Al2PAs (No. 160), -0.5% biaxial strain in the (0001) plane
functional: PBEsol
energy difference ΔE with respect to the unstrained lattice: 0.618 meV/atom
mean biaxial stress (tension positive): -0.874 GPa

SrCuP (No. 194)
functional: PBEsol
remark: doubtful
density of states within about 0.2 eV of the Fermi energy: 0.099 states/eV per atom

GaInAsSb (No. 12), at 6 GPa
functional: SCAN
calculated energy band gap: 0.00 eV

hexagonal BN, +2% biaxial strain in the (0001) plane, other dimensions held
functional: rev-vdW-DF2
calculated energy band gap: 3.31 eV
measured: unstrained BN (hexagonal, P63/mmc): band gap 6.4 eV (approximate)

Cd2I3Cl (No. 166), -0.8% biaxial strain in the (0001) plane
functional: PBE+D3(BJ)
energy difference ΔE with respect to the unstrained lattice: 0.901 meV/atom
mean biaxial stress (tension positive): -0.437 GPa

W2S3Te, sheet
functional: RPBE
calculated direct band gap: 1.521 eV

ZrNbTi2O8 (No. 21), +2.4% biaxial strain in the (010) plane
functional: MACE-MPA-0 (machine-learned potential)
V/N: 13.3 Å³ per atom

K3Sb2Cl9 (No. 150), +1.5% biaxial strain in the (0001) plane
functional: HSE06@PBE
calculated direct band gap: 3.448 eV

Ba2MgCl4I2 (No. 139), at 0.5 GPa
functional: HSE06@PBE
calculated direct band gap: 4.671 eV

1T-SnSe2 (P-3m1), +1% biaxial strain in the (0001) plane
functional: LDA
lowest Γ-point phonon frequency excluding acoustic modes (imaginary reported as negative): 131.4 cm^-1

HfZr3O8 (Amm2), +1% biaxial strain in the (010) plane
functional: r2SCAN
unit-cell parameter a: 3.629 angstrom
lattice parameter b: 7.128 angstrom
lattice parameter c: 10.53 angstrom
crystallographic density D_x: 7.073 g/cm3
mean nearest-neighbour distance: 2.064 angstrom
shortest bond length from O to its first coordination sphere: 2.049 angstrom

TaNb4P5 (C2/m)
functional: MACE-MPA-0 (machine-learned potential)
V/N: 16.1 Å³ per atom

CdZnSn2O6 (R3), -2.4% biaxial strain in the (0001) plane
functional: GLLB-SC
effective mass of electrons: 0.24 m_e

B4PAs2Sb (Pmm2)
functional: PBE0@PBE
calculated direct band gap: 2.095 eV

Mg2SnGeO6 (No. 146), +1.5% shear strain between [0001] and [11-20]
functional: PBE
energy difference ΔE with respect to the unstrained lattice: 0.504 meV/atom
shearing stress: 1.003 GPa

MoNiCu (No. 156)
functional: EAM (force field)
lowest Γ-point phonon frequency excluding acoustic modes (imaginary reported as negative): 65.98 cm^-1

Cr2SeTe (No. 38), -2.25% biaxial strain in the (100) plane
functional: RPBE
density of states within about 0.4 eV of the Fermi energy: 0.654 states/eV per atom
largest atomic spin magnetic moment: 3.375 μ_B

HfNbO4 (No. 115), +2% uniaxial strain along [001]
functional: PET-OMat-S (machine-learned potential)
energy difference ΔE with respect to the unstrained lattice: 2.953 meV/atom
σ (uniaxial, tension positive): 4.138 GPa

MgCd2ZnS4 (No. 6), +2.4% biaxial strain in the (001) plane, other dimensions held
functional: PBEsol
effective mass of electrons: 0.16 m_e

SbB7N8 (P-6m2)
functional: PBE+D3(BJ)
density of states within about 0.4 eV of the Fermi energy: 0.114 states/eV per atom

tetragonal β-Bi2O3
functional: r2SCAN
energy relative to the P21/c phase: 10.82 meV/atom

TiMoSTe3 (No. 156)
functional: rev-vdW-DF2
E_f: -0.63 eV/atom

Ti3Nb2Ru5 (No. 10), -0.8% uniaxial strain along [100]
functional: PBEsol
V/N: 14.6 Å³ per atom

Fe2CoNi (No. 187)
functional: EAM (force field)
V/N: 11.3 Å³ per atom